Simulation summary

Compound; Case; Theory; Remark; Result
CH3CH(CH3)NCH2 adsorbed on CoAl(110) exposing both Al and Co atoms; -; optB88-vdW//rev-vdW-DF2; the same calculation in rev-vdW-DF2 missed its lab check; "Ead (negative = bound) -2.02 eV; ΔEf (vs. CH4(g), NH3(g), H2(g)) 2.10 eV"
SiCl4/amorphous InGaZnO4 adsorption system with a bare substrate; molecularly adsorbed at 0.86 per nm²; RPBE-D3//r2SCAN+rVV10; "not checked against measurements; one small patch, and a learned potential made the glass; at best metastable, as a reacted form is lower in r2SCAN+rVV10"; energy of adsorption, negative when adsorption is favorable -0.84 eV
Zn(C2H5)2 adsorbed on Rh(111) with an Cl precoverage of 6.0 nm⁻²; surface cell area 1.01 nm²; rev-vdW-DF2; this method missed its lab check on clean surfaces; Ead (negative = bound) -0.75 eV
CO adsorbed on Ir(111) precovered with 9.7 O per nm²; 1.03 nm² cell; RPBE//rev-vdW-DF2; "the same calculation in rev-vdW-DF2 missed its lab check on clean surfaces; the layer rearranges into a higher form than its reference, and a lower one may exist; the search may have missed a lower arrangement of the layer"; "Ead (negative = bound) -1.05 eV; weakening of adsorption relative to the clean surface (positive if weaker) 0.75 eV"
H2S adsorbed on bare zinc-blende ZnS(110); molecularly adsorbed at 0.82 per nm²; HSE06-D3//r2SCAN+rVV10; the same calculation in r2SCAN+rVV10 missed its lab check; energy of adsorption, negative when adsorption is favorable -0.91 eV
NEt3 adsorbed on bare β-Mo2N(001); molecularly adsorbed at 0.69 per nm²; rev-vdW-DF2; "the same calculation in r2SCAN+rVV10 missed its lab check; the surface is metastable, as it has a lower form"; energy of adsorption, negative when adsorption is favorable -1.29 eV
SiCl4/fluorinated rutile-SnO2(110) (F_t 4.7 nm⁻², F_br 4.7 nm⁻²); molecularly adsorbed at 0.78 per nm²; rev-vdW-DF2//r2SCAN+rVV10; "not checked against measurements; depends on the slab's thickness; at best metastable, as a reacted form is lower in r2SCAN+rVV10"; energy of adsorption, negative when adsorption is favorable -0.35 eV
SiH4 adsorption on NH2- and H-covered Si(100)-2×1, one NH2 and one H per dimer, all NH2 on the same side of the row; molecularly adsorbed at 0.85 per nm²; ωB97M-V//r2SCAN+rVV10; not checked against measurements; energy of adsorption, negative when adsorption is favorable -0.25 eV
EtI adsorbed on hydroxylated anatase TiO2(001), with 4.7 terminal OH per nm²; coverage 0.78 per nm², intact; ωB97M-V//r2SCAN+rVV10; "not checked against measurements; the real surface's reconstruction is left out"; energy of adsorption, negative when adsorption is favorable -0.57 eV
MoOCl4 on an a-SiO2 surface with an OH density of 4.1 nm⁻²; molecularly adsorbed at 0.69 per nm²; RPA+rSE@PBEsol//r2SCAN+rVV10; "not checked against measurements; one small patch, and a learned potential made the glass; the surface is metastable, as it has a lower form"; energy of adsorption, negative when adsorption is favorable -0.98 eV
SiH2F2 adsorbed on Si-terminated tetragonal MoSi2(112); -; RPBE//rev-vdW-DF2; the same calculation in rev-vdW-DF2 missed its lab check; "Ead (negative = bound) 0.09 eV; ΔEf (vs. HF(g), SiH4(g), H2(g)) -2.13 eV"
HI adsorbed on Co(0001); -; r2SCAN+rVV10//rev-vdW-DF2; the same calculation in rev-vdW-DF2 missed its lab check; Ead (negative = bound) -0.70 eV